Simulation summary

1. antipolar Pbca Hf₀.₅Zr₀.₅O₂ (201) slab in vacuum (8 cation layers), indices defined for lattice constants 10.0, 5.2, 5.1 Å, hafnium and zirconium occupying alternate planes, nothing adsorbed: r²SCAN+rVV10 (remark: not checked against measurements) mean cation Bader charge in cation layer 1 (counted from the surface, mean of both faces) 2.59 e, mean cation Bader charge in cation layer 2 (counted from the surface, mean of both faces) 2.65 e, mean cation Bader charge in cation layer 3 (counted from the surface, mean of both faces) 2.67 e, mean cation Bader charge in cation layer 4 (counted from the surface, mean of both faces) 2.67 e
2. free-standing (001) slab of tetragonal (P42/nmc) HfO₂ with 6 cation layers, hkl for a 3.6 × 3.6 × 5.2 Å cell, ε_biax = -1.5%, bare: r²SCAN+rVV10 (remark: not checked against measurements) mean cation Bader charge in cation layer 1 (counted from the surface, mean of both faces) 2.58 e, mean cation Bader charge in cation layer 2 (counted from the surface, mean of both faces) 2.65 e, mean cation Bader charge in cation layer 3 (counted from the surface, mean of both faces) 2.65 e